Simulation summary

the surface reaction CH3C_ads → CH2C_ads + H_ads on single-crystal Ru(10-11) was studied in r2SCAN+rVV10//rev-vdW-DF2 (remark: not checked against measurements), where its reaction energy with each species adsorbed separately equals -0.03 eV.
H elimination from cyclo[CCCHCHCHCH]* to give cyclo[CCCCHCHCH]* + H* on the Si-terminated (112) face of tetragonal WSi2 was studied in r2SCAN+rVV10//rev-vdW-DF2 (remark: not checked against measurements), where its reaction energy with each species adsorbed separately equals -0.37 eV.
Within optB88-vdW//rev-vdW-DF2, the reaction of adsorbed cyclo[C(C)CHCHCHCH] with adsorbed O to adsorbed cyclo[C(C)CCHCHCH] and OH on Rh(111) (remark: not checked against measurements) is found to have a reaction energy with each species adsorbed separately of 0.84 eV.
Within RPBE//r2SCAN+rVV10, the etch step (*NH)2(*O)SiF + H(g) → (*NH)(*O)SiHF + *NH• (H• breaking the Si-N back bond, from the Si side; NH in place of two of the site's O neighbours) on α-cristobalite SiO2(101) with 4.9 single silanols per nm² (1.63 nm² cell) (remark: not checked against measurements; the product is barely a minimum) is found to have a reaction energy from the separated reactants to the product of 1.35 eV.
Within optB88-vdW//rev-vdW-DF2, the Mo(111) surface reaction C6H6* + O* → c-CCHCHCHCHCH* + OH* (remark: not checked against measurements) is found to have a reaction energy with each species adsorbed separately of 0.76 eV.
Within rev-vdW-DF2, *Mo(NH2)F4 → *MoF4 + *NH2 on β-Mo2N(001) (Mo/N-terminated) (remark: this method puts whole depositions too far uphill) is found to have a reaction energy with each species adsorbed separately of 0.13 eV.
the transfer of the acetylacetonate ligand from adsorbed Al(acac)Cl to the Al/Ir-terminated IrAl(110) surface to give adsorbed AlCl (acac: acetylacetonate) was studied in rev-vdW-DF2 (remark: this method puts whole depositions too far uphill), where its reaction energy with each species adsorbed separately equals 0.90 eV.
Within PBE0-D3(BJ) on r2SCAN+rVV10 geometries, the reaction Si-CH3 + H2O → Si-OH + CH4 of one molecule with one Si-CH3 bond in carbon-doped oxide (SiCOH) with two CH3 for every three Si (amorphous Si27C18O45H54 model) (for one representative 1.84 Å Si–C bond, attacked Si coordinated by 3 O and 1 C, leaving C by 3 H and 1 Si, at 110°, 111° and 111° to the breaking bond) (remark: the same calculation in r2SCAN+rVV10 missed its lab check on reaction energies; the glass is a bond-switching model) is found to have a reaction energy E_rxn (w.r.t. the isolated molecule and bare glass, by-product outgassed, negative if downhill) of -1.01 eV.
Within RPBE//rev-vdW-DF2, the reaction Al(N(CH3)2)3F* → Al(N(CH3)2)3* + F* on Al-terminated Al3Ta(110) (remark: this method puts whole depositions too far uphill) is found to have a reaction energy with each species adsorbed separately of -0.29 eV.
The etch step Cl2(g) → 2 Cl (each on 1 Ti) (Cl2 breaking its Cl-Cl bond) on bare C54-TiSi2(001) (1.57 nm² surface cell) was studied in r2SCAN+rVV10 (remark: not checked against measurements; the surface is metastable, as it has a lower form), where its reaction energy from the separated reactants to the product equals -5.99 eV.
The reaction MoO2Cl2 → MoO2Cl* + Cl* at a full inhibitor layer of ethanol (bound by EtOH → C2H5O* + ½ H2; 4.2 per nm²), less one molecule per cell, on clean Pt(111) (1.67 nm² supercell) was studied in r2SCAN+rVV10 (remark: not checked against measurements), where its ΔE, separated reactants → adsorbed products equals -1.35 eV.
Within optB88-vdW//r2SCAN+rVV10, the reaction O-[C4H12NSi]* + HfCpCl3 → O-Hf(C5H5)Cl2* + [C4H12NSi]Cl (HfCpCl3 = trichloro(cyclopentadienyl)hafnium) at a full inhibitor layer of bis(dimethylamino)dimethylsilane (bound by SiMe2(NMe2)2 + H* → SiC4H12N* + C2H7N; 1.7 per nm²) on a-HfO2 with a surface OH coverage of 6.7 per nm² (1.19 nm² supercell) (remark: not checked against measurements; one patch of a glass that a learned potential made) is found to have a ΔE, separated reactants → adsorbed products of 0.12 eV and a ΔE, separated reactants → separated products of 0.30 eV.
Within HSE06-D3(BJ)//r2SCAN+rVV10, the reaction CH3* + H* → CH4(g) (recombinative desorption) at two top atoms that surface each other across a trough (Si-CH3 and Ge-H) on otherwise hydrogen-covered (110) surface of silicon (1.25 nm² supercell) (remark: not checked against measurements) is found to have a reaction energy ΔE with the products at infinite separation of 1.75 eV, a reaction energy (to the adsorbed products, before desorption) of 1.62 eV and an E_des of the gas-phase product of 0.13 eV.
the reaction CNH2* → CNH* + H* on Si-terminated TiSi(210) (axes b < c < a) was studied in RPBE//rev-vdW-DF2 (remark: not checked against measurements), where its reaction energy with each species adsorbed separately equals 0.45 eV.
Within r2SCAN+rVV10//rev-vdW-DF2, CH3CH2C* dissociation into CH3CHC* + H* on ScSi(010) (Sc/Si termination, c < a < b setting) (remark: not checked against measurements; the program warned about an electronic state) is found to have a reaction energy with each species adsorbed separately of -0.10 eV.
Within r2SCAN+rVV10//rev-vdW-DF2, the decomposition HCO* → CO* + H* over Si-terminated IrSi(011), indexed with b < a < c (remark: not checked against measurements) is found to have a reaction energy with each species adsorbed separately of -0.10 eV.
Within optB88-vdW//rev-vdW-DF2, the surface reaction CH3C(CH)NC_ads → CH3C(C)NC_ads + H_ads on single-crystal Ni(111) (remark: not checked against measurements) is found to have a reaction energy with each species adsorbed separately of -0.25 eV.
Within optB88-vdW//rev-vdW-DF2, the loss of one H atom from adsorbed CH3N(CH3)CH2CHN(CH3)CH3 to the Al/Ni-terminated NiAl(110) surface, leaving CH3N(CH3)CH2CN(CH3)CH3* and H* (remark: not checked against measurements) is found to have a reaction energy with each species adsorbed separately of 0.28 eV.
Within rev-vdW-DF2//r2SCAN+rVV10, the reaction SiH(NMe2)3 → SiH(NMe2)2* + NMe2* (SiH(NMe2)3 = tris(dimethylamino)silane) at a full inhibitor layer of (dimethylamino)trimethylsilane (bound by SiMe3(NMe2) → SiC5H14N* + ½ H2; 2.0 per nm²) on clean W(110) (1.48 nm² supercell) (remark: not checked against measurements; other bonds change too; the inhibitors move aside, over an unknown barrier) is found to have a ΔE, separated reactants → adsorbed products of 0.83 eV.
Within rev-vdW-DF2//r2SCAN+rVV10, the reaction OH* + aniline → NHPh* + H2O on Cu2O(100) with 5.6 bridging OH per 100 Å² (model for the native oxide on copper) (1.43 nm² supercell) (remark: not checked against measurements) is found to have a ΔE, separated reactants → adsorbed products of -0.72 eV, a ΔE, separated reactants → separated products of -0.23 eV and an E_des of the gaseous product of 0.49 eV.
the reaction Ti(NH3)CpCl2* → Ti(HCl)(NH2)CpCl* on N/Ti-terminated TiN(100) was studied in RPBE//rev-vdW-DF2 (remark: this method puts whole depositions too far uphill; close to its periodic image, so may depend on the cell's size), where its reaction energy with each species adsorbed separately equals 1.75 eV.
the reaction OOH* → O2* + H* on Ir(111) was studied in optB88-vdW//rev-vdW-DF2 (remark: not checked against measurements), where its reaction energy with each species adsorbed separately equals -0.44 eV.
Within RPBE//rev-vdW-DF2, the reaction Al(N(CH3)2)2* + TiCl4* → Al(N(CH3)2)2Cl* + TiCl3* on Al-terminated Al3Ti(110) (remark: this method puts whole depositions too far uphill) is found to have a reaction energy with each species adsorbed separately of 0.08 eV.
the reaction CH3CH* + O* → CH2CH* + OH* on Cu(111) was studied in r2SCAN+rVV10//rev-vdW-DF2 (remark: not checked against measurements), where its reaction energy with each species adsorbed separately equals -0.52 eV.